DFT results

crystal	system	method	remark	log10 of the uptake selectivity for Mo(110) over TiO2 (ratio of rates) at 250 °C
clean (110) surface of molybdenum in comparison with amorphous TiO2 bearing 4.1 OH per square nanometer	initial uptake of MoO2Cl2 after the inhibitor butylphosphonic acid (100 Pa; a layer with a one-molecule gap in each cell wherever it stays), under 10 Pa of precursor	transition-state theory on rev-vdW-DF2//r²SCAN+rVV10 (no better than guessing on published processes)	this method missed its lab check on sticking probabilities; first steps on ideal surfaces, not a film's selectivity; one patch of a glass that a learned potential made; this approach missed its lab check on selectivity	-2.4